HSE06 predicts that the (110) face of NbPdSi (Pnma) (8.1 Å film) has a calculated energy band gap of 0.00 eV.
r2SCAN+rVV10 predicts that the (001) face of Ta₆Mo₅Co (Immm) (6.7 Å film) has a calculated energy band gap of 0.00 eV.